otherwise H-passivated Si(001)-(2×1) surface, band of the bend of GeH bonded to Ge and two Si (2 modes per cell) at the reacting site after the step SiH4(g) → SiH3* + H* (at the two atoms of one dimer (bare Ge and bare Ge)), 2.4 nm² cell / rev-vdW-DF2 (remark: not checked against measurements; the product may have lower forms) / integrated IR absorption intensity per cell, polarised along the surface normal: 0.2 km/mol
low-cristobalite SiO₂(101) (NH₂ coverage: 4.9 nm⁻²), band of the C-H stretch of CH3 bonded to N (the lower in wavenumber of 2 such; one mode per cell) at the reacting site after the step N-H* + Hf(NEtMe)4 → N-Hf(NEtMe)3* + HNEtMe, 1.6 nm² cell / rev-vdW-DF2 (remark: not checked against measurements; one of several forms of this termination; the product may have lower forms) / integrated IR absorption intensity per cell, polarised along the surface normal: 79 km/mol